{"formula": "hexagonal La2O3", "sg": "P-3m1", "case": "Sn on La's site, charge -2, spin 1/2, about C1 symmetry, nucleus: La with 7 O at 2.34 to 3.05 Å, 3.67 Å from the atom with the most spin", "xc": "PBEsol on HSE06 geometries", "remark": "this charge is never the stable one; the isotropic part lacks core polarization", "¹³⁹La isotropic hyperfine coupling constant [MHz]": 29.7, "¹³⁹La dipolar hyperfine term A_dip (A∥ = A_iso + 2A_dip) [MHz]": 5.08}